First-principles data

optB88-vdW//rev-vdW-DF2 gives Al(CH3CH(CH2)CH3)Cl* → Al(CH3CH(CH2)CH3)* + Cl* on the Al/Sc-terminated Al3Sc(111) surface (remark: this method puts whole depositions too far uphill) a ΔEr (each adsorbed species calculated separately) of 0.06 eV.